Computed values

GeSiN2O (No. 4) / DFT (PBE) (remark: doubtful) / hole mass (harmonic mean over directions) 2.122 m_e
NbFeSb half-Heusler / MS2 / hole mass (harmonic mean over directions) 0.926 m_e
nitratine (NaNO3) (R-3c), +1.5% biaxial strain in the (11-20) plane, other dimensions held / DFT (PBE) (remark: doubtful) / hole mass (harmonic mean over directions) 7.284 m_e
Zn5HgSTe5 (Cm) / DFT (PBE) / hole mass (harmonic mean over directions) 0.157 m_e